At the LAK on r2SCAN geometries level, an O atom (bonded to 3 In and 1 Ga; 3.59 Å from the defect) at an O vacancy (charge 0; the missing O was bonded to 2 In and 1 Ga; nearest metals Ga at 1.7 Å, In at 2.0 Å, In at 2.5 Å, Zn at 2.9 Å and In at 3.0 Å) in amorphous InGaZnO4 (cooled at 270 K/ps) (remark: such values missed their lab check; a learned potential made the glass) shows a C_Q(¹⁷O) of 1.26 MHz. According to LDA on r2SCAN+rVV10 geometries, a free-standing (001) film of 10 cation layers cut from rutile (P42/mnm) TiO2 (2×2 cell, with 2 NH3 taken up on each face per 84 Å² cell) (remark: not checked against measurements; sensitive to the arrangement of H) has an abs(E_vac(top face) − E_vac(bottom face)) of 0.00 eV. According to r2SCAN+rVV10, a free-standing (110) film of 7 cation layers cut from zinc blende (F-43m) ZnO (orientation given in the axes of a 4.5 × 4.5 × 4.5 Å cell, both faces clean) (remark: not checked against measurements; the k-mesh can miss a band edge) has a mean electron affinity χ of the two faces, referenced to the bulk conduction band minimum of 5.15 eV. At the hybrid DFT (HSE06) level, Sn on Si's site next to a vacancy of Si in diamond cubic Si in Fd-3m (in its lowest form at each charge) (remark: the spin is unsure) shows a minimum principal component of the elastic dipole tensor for q = 0 (positive = expansive) of -18.5 eV, an intermediate eigenvalue of the elastic dipole tensor in charge state 0 (positive for lattice expansion) of -0.8 eV and a highest principal component of the elastic dipole tensor, P_max (charge state 0, positive for expansion of the host) of -0.8 eV. According to PBE0-D3(BJ), gaseous Ni(triaz)2 (triaz: 1,3-diisopropyltriazenido) (remark: a ground state's spin is unsure) has a singlet–triplet gap, E(triplet) − E(singlet) of 9.1 kJ/mol. According to RPBE ΔSCF on r2SCAN+rVV10 geometries, a surface Ti atom (bonded to 4 Si, and to 2 O and Ru of the adsorbate; level with the adsorbate-free surface's top heavy atom) beside reacted RuO4 (split into O3Ru (on Si and Ti) and O (on Si and Ti)) on clean C54-TiSi2(001) (adsorption density 0.64 nm⁻²) (remark: its lab check passed, but had no case like this; the thin slab distorts; the surface is metastable, as it has a lower form; other products may be lower) has a binding energy offset of the titanium 2p3/2 photoemission peak from the substrate's own peak of 0.90 eV. According to LC-ωPBE-D3(BJ)/SMD//B3LYP-D4 with no outer waters, the aqueous conversion of [La(HO2)(H2O)7]²⁺ (distorted capped square antiprismatic, singlet, ligand bound by 1 O and 1 OH, protonated at coordinated O) to [La(HO2)(H2O)5]²⁺ (capped trigonal prismatic, singlet, ligand bound by 1 O and 1 OH, protonated at coordinated O) (balanced by liquid water; ligand, in any protonation state: peroxide) (remark: not checked against measurements) has a ΔG°(25 °C) of -1.4 kJ/mol. At the hybrid DFT (HSE06) level, oxygen vacancy near the a-Al2O3/a-SiO2 interface (a-SiO2 side, 4.7 Å from interface 1, site with 2 Si nearest neighbors) (remark: one site in one model; a metastable level; a lower state of another sort isn't counted; this method missed its lab check) shows a +1/0 trap level above the valence band edge of amorphous SiO2 of 1.27 eV and a (+1/0) charge transition level below the CBM of amorphous SiO2 of 6.21 eV. According to r2SCAN+rVV10//rev-vdW-DF2, the (102) face of Ni2Si in Pnma (outer planes as cut: Si/Si/Si/Si at depths of 0.0/0.1/0.2/0.3 Å, axes: 5.0 × 3.7 × 7.0 Å) (remark: not checked against measurements) has an E_surf (at mid-range chemical potentials) of 2.57 J/m^2. At the DFT (r2SCAN) level, oxygen vacancy near the a-HfO2/a-In2O3 interface (0.5 Å into the amorphous In2O3 from interface 2, total charge 0, reaction: the O vacancy + H2 → 2 H on its cations) (remark: one path at one site in one model; not checked against measurements) shows a reverse activation energy of 0.38 eV. At the r2SCAN+rVV10 level, the tetragonal P42/nmc phase of HfO2 with 6.25% Ce on cation sites, the dopants filling neighbouring cation planes one after another, planes normal to the polar phase's c axis (Hf30Ce2O64 supercell, cell shape and volume relaxed to zero stress) (remark: this method missed its lab check) shows an E − E_Pca2_1 of 64.2 meV per formula unit. At the RPBE//r2SCAN+rVV10 level, the etch step (*N)2HfF2 + H2O(g) → (*N)HfF2(OH) + *NH (H2O breaking the Hf-N back bond; once the site has reacted with 1 HF; Hf in place of the reacting Si atom; the site also has a dative bond to *NH; the site also has a dative bond to *NH2) on β-Si3N4(0001) with 6.0 NH2 and 6.0 NH per nm² (1.50 nm² cell) (remark: not checked against measurements) shows an adsorption energy E_ads before reaction (negative = exothermic) of -0.21 eV and an energy change on forming the product from the separated reactants of -0.65 eV. At the ωB97M-V//ωB97X-D3(BJ) level, the gas-phase dissociation ZrF4(AsH3) → ZrF4 + AsH3 (remark: not checked against measurements) shows a dissociation energy at 0 K of 0.28 eV. At the ωB97M-V//ωB97X-D3(BJ) level, the gas-phase dissociation MoCp(CO)3⁻ → MoCp(CO)2⁻ + CO (remark: not checked against measurements; may be wrong, to judge by measurements) shows a dissociation energy at 0 K of 2.80 eV. According to harmonic transition-state theory on RPBE//rev-vdW-DF2, the step in which adsorbed CH2C(O)CHCO and adsorbed O react to give adsorbed CHC(O)CHCO and adsorbed OH on Ru(10-11) has a 200 °C forward rate constant per site at unit coverages, log10(k/s⁻¹) of -4.4, a 300 °C forward rate constant per site at unit coverages, log10(k/s⁻¹) of -1.4, a 400 °C forward rate constant per site at unit coverages, log10(k/s⁻¹) of 0.8 and a base-10 logarithm of the per-site reverse rate constant in s⁻¹ at 300 °C and unit coverages of 4.4. According to ωB97M-V/C-PCM//B3LYP-D4, the oxidation of the Si-Si linkage in Si(SiH3)2(OH)-SiH3 (a molecular model of silicon) in aqueous media with H2SO5 as the oxidant (3 extra waters included explicitly, relative to the preassociated etchant at 1 M, multistep oxidation path) (remark: this method missed its lab check) has a Gibbs free energy of the reactant complex relative to the separated reactants at 25 °C of 17.5 kJ/mol, a relative Gibbs energy of TS1 (Si-O bond forming and H transfer, 25 °C, separated reactants taken as zero) of 79.5 kJ/mol, a Gibbs free energy change for forming the intermediate adduct from the separated reactants at 25 °C of 79.6 kJ/mol, a ΔG(TS2) vs. separated reactants (Si–O formation, Si–Si and O–O scission, H transfer, 25 °C) of 99.2 kJ/mol and a free energy of the product complex with respect to the isolated reactants at 25 °C of -510.9 kJ/mol.